Computed values

Ni3VTi2 (R-3m), uniaxial strain ∥ [1-100]: -2% by PET-MAD-S 1.6 (machine-learned potential) -> energy relative to the unstrained cell 4.102 meV/atom, uniaxial stress, positive in tension -5.096 GPa
Sn2VTiS8 (P2/m), +1% isotropic strain within the (001) plane by rev-vdW-DF2 -> volume 21 Å³ per atom